Calculated properties

KNaPuCl₆ (Cm, monoclinic); DFT (PBEsol); a-axis lattice constant: 12.26 Å; length of lattice vector b: 7.220 Å; c-axis length: 7.058 Å; ρ: 3.323 g/cc; average nearest-neighbor distance ⟨d_NN⟩: 2.647 Å; ∠(a, c) of the conventional cell: 123.9 degrees